Computed values

Calculations on hydrogen interstitial (H_i) in low-density amorphous InGaZnO4, density 5.53 g/cc (168-atom cell, configuration 7) with DD-PBE0 (remark: a learned potential made the glass; the activation energy is too high, to judge by measurements) yield a long-range migration barrier from the deepest site (charge +1) of 1.30 eV. Calculations on H at an interstitial site in amorphous In-Ga-Zn oxide (In:Ga:Zn = 4:2:3 at. ratio) (sample-averaged) with DFT (r2SCAN) (remark: a learned potential made the glass; the activation energy is too high, to judge by measurements) yield a long-range migration barrier from the deepest site (charge +1) of 1.46 eV. With DD-PBE0, we obtain for H at an interstitial site in amorphous In-Ga-Zn oxide (In:Ga:Zn = 5:1:6 at. ratio) (162-atom cell, configuration 5) (remark: a learned potential made the glass; the activation energy is too high, to judge by measurements) a long-range migration barrier from the deepest site (charge +1) of 1.08 eV. With DFT (r2SCAN), we obtain for H at an interstitial site in amorphous In-Ga-Zn oxide (In:Ga:Zn = 2:2:1 at. ratio) (sample-averaged) (remark: a learned potential made the glass; the activation energy is too high, to judge by measurements) a long-range migration barrier from the deepest site (charge +1) of 1.33 eV. Calculations on interstitial H in amorphous Ga-Zn oxide (Ga:Zn = 2:1) (168-atom sample no. 7) with DFT (r2SCAN) (remark: a learned potential made the glass; the activation energy is too high, to judge by measurements) yield a long-range migration barrier from the deepest site (charge +1) of 1.25 eV. With DFT (r2SCAN), we obtain for an O vacancy in amorphous Ga-Zn oxide (Ga:Zn = 1:2) (156-atom sample no. 5) (remark: a learned potential made the glass; not checked against measurements) a long-range migration barrier from the deepest site (charge +2) of 1.47 eV. Calculations on V_O defect in amorphous Ga-Zn oxide, Ga/Zn = 1/1 (162-atom cell, configuration 2) with HISS (remark: a learned potential made the glass; not checked against measurements; corrected for the glass's own relaxation) yield a long-range migration barrier from the deepest site (charge +2) of 2.12 eV. Calculations on H at an interstitial site in amorphous In-Ga-Zn oxide (In:Ga:Zn = 1:3:6 at. ratio) (154-atom cell, configuration 7) with HSE06 (relaxed in HSE06) (remark: a learned potential made the glass; the activation energy is too high, to judge by measurements) yield a long-range migration barrier from the deepest site (charge +1) of 1.20 eV. Calculations on O-site vacancy in amorphous quaternary In–Ga–Zn–O, In:Ga:Zn = 1:2:1 (171-atom cell, configuration 6) with hybrid DFT (HSE06) (remark: a learned potential made the glass; not checked against measurements) yield a long-range migration barrier from the deepest site (charge +2) of 1.43 eV. Calculations on hydrogen interstitial (H_i) in amorphous In-Zn oxide with In:Zn = 2:1 (168-atom cell, configuration 3) with hybrid DFT (HSE06) (remark: a learned potential made the glass; the activation energy is too high, to judge by measurements; the highest saddle's energy is only estimated) yield a long-range migration barrier from the deepest site (charge +1) of 1.75 eV. With DFT (r2SCAN), we obtain for H at an interstitial site in amorphous In-Ga-Zn oxide (In:Ga:Zn = 2:1:1 at. ratio) (171-atom cell, configuration 7) (remark: a learned potential made the glass; the activation energy is too high, to judge by measurements) a long-range migration barrier from the deepest site (charge +1) of 1.19 eV. With HSE06 (relaxed in HSE06), we obtain for O-site vacancy in amorphous quaternary In–Ga–Zn–O, In:Ga:Zn = 1:1:2 (162-atom cell, configuration 3) (remark: a learned potential made the glass; not checked against measurements) a long-range migration barrier from the deepest site (charge +2) of 1.63 eV. With hybrid DFT (HSE06), we obtain for H at an interstitial site in amorphous In-Ga-Zn oxide (In:Ga:Zn = 2:1:2 at. ratio) (161-atom cell, configuration 3) (remark: a learned potential made the glass; the activation energy is too high, to judge by measurements) a long-range migration barrier from the deepest site (charge +1) of 1.15 eV. With HISS, we obtain for V_O defect in amorphous Ga-Zn oxide, Ga/Zn = 5/1 (174-atom cell, configuration 6) (remark: a learned potential made the glass; not checked against measurements) a long-range migration barrier from the deepest site (charge +2) of 1.89 eV. Calculations on an O vacancy in amorphous In-Ga-Zn oxide (In:Ga:Zn = 1:4:1) (174-atom sample no. 6) with DD-PBE0 (remark: a learned potential made the glass; not checked against measurements; the highest saddle's energy is only estimated) yield a long-range migration barrier from the deepest site (charge +2) of 1.80 eV. With HISS, we obtain for hydrogen interstitial (H_i) in amorphous In-Zn oxide with In:Zn = 5:1 (174-atom cell, configuration 5) (remark: a learned potential made the glass; the activation energy is too high, to judge by measurements) a long-range migration barrier from the deepest site (charge +1) of 1.44 eV. Calculations on O-site vacancy in amorphous quaternary In–Ga–Zn–O, In:Ga:Zn = 2:3:1 (174-atom cell, configuration 1) with DFT (r2SCAN) (remark: a learned potential made the glass; not checked against measurements) yield a long-range migration barrier from the deepest site (charge +2) of 1.75 eV. With HISS, we obtain for H at an interstitial site in amorphous In-Ga-Zn oxide (In:Ga:Zn = 1:3:2 at. ratio) (168-atom cell, configuration 7) (remark: a learned potential made the glass; the activation energy is too high, to judge by measurements) a long-range migration barrier from the deepest site (charge +1) of 1.29 eV.